Simulation summary

Compound  Space group  Theory  Remark  ΔH_f [eV per atom]
calcium nitride fluoride (Ca2NF)  P-3m1, No. 164  DFT-PBE  -  -1.9
NbTaSeTe3  P3m1  DFT (LDA)  doubtful: it includes the strain energy of another functional's geometry  -0.5